Calculated properties

With HSE06, we obtain for Hf2Zr2GeSi (space group C2, No. 5) an energy of formation of -0.81 eV/atom.
With r²SCAN, we obtain for SrNb2O6 (space group C2/m, No. 12) an energy of formation of -3.16 eV/atom.
With LDA, we obtain for AsOBr (space group P4/nmm, No. 129) (remark: doubtful: it includes the strain energy of another functional's geometry) an energy of formation of -1.00 eV/atom.
Calculations on Ge3P4 (space group P31c, No. 159) with N12 yield an energy of formation of 0.14 eV/atom.
Calculations on HfNbCS (space group P-6m2, No. 187) with r2SCAN+SOC yield an energy of formation of -1.26 eV/atom.
Calculations on Au3NbTe4 (space group P-43m) with PET-MAD-S 1.6+D3(BJ) (machine-learned potential) yield an energy of formation of -0.26 eV/atom.
Calculations on Li2ZrGeN2O2 (space group Pmm2, No. 25) with r2SCAN+D3(BJ) yield an energy of formation of -1.66 eV/atom.
With PET-MAD-S 1.6 (machine-learned potential), we obtain for Ti2ReB2 (space group P4/mbm) an energy of formation of -0.93 eV/atom.
Calculations on PbZrO3 (space group R-3) with PBEsol yield an energy of formation of -2.49 eV/atom.
Calculations on TiO3 (space group Cmcm) with rVV10 yield an energy of formation of -2.28 eV/atom.
Calculations on RbKCdO2 (space group I4mm) with r2SCAN+D3(BJ) (remark: doubtful: it includes the strain energy of another functional's geometry) yield an energy of formation of -1.24 eV/atom.
Calculations on BaCaS2O8 (space group R-3) with r²SCAN yield an energy of formation of -2.40 eV/atom.